Compound, Symmetry, Theory, Result
PaGeO4Br, C2/m, r2SCAN, "E_g (r2SCAN, no SOC) 2.04 eV"
CrMnBr6, C2/m, r2SCAN+U+rVV10, electric field gradient V_zz at Mn 0.82 ×10²¹ V/m²; EFG asymmetry (Mn) 0.97; abs(C_Q) for Mn 6.55 MHz; highest zero-field quadrupole resonance frequency of the Mn nuclei 1.74 MHz; electric field gradient V_zz at Cr -0.32 ×10²¹ V/m²; EFG asymmetry (Cr) 0.78
CoSrKCl5, C2/c, r2SCAN+U+rVV10, conduction-band density-of-states effective mass 8.0 m_0; effective density of states in the conduction band at room temperature 5.7e+20 cm^-3; energy offset of the next same-spin conduction band 0.00 eV; energy of the opposite-spin conduction band minimum above the CBM 1.43 eV; hole effective mass 12 m_0; m_h* (DOS) 8.2 m_0
Pa2HgF9, P6/mmm, HSE06, magnitude of the largest Pa magnetic moment within atomic spheres 0.41 μB
TcTlNaF6, P-31c, r2SCAN, magnetic moment per atom 0.00 μB/atom
In2Pd5Rh, Pbam, r2SCAN, density of states at the Fermi level 0.91 per eV per atom
V3CrGaSe8, R3m, r2SCAN, magnetic moment per atom 0.62 μB/atom
In2ScLiCl6, Fm-3m, r2SCAN+rVV10, nearest-neighbour bond length d(Sc–Cl) 2.47 Å; nearest-neighbour bond length d(Li–Cl) 2.50 Å; nearest-neighbour bond length d(In–Cl) 3.51 Å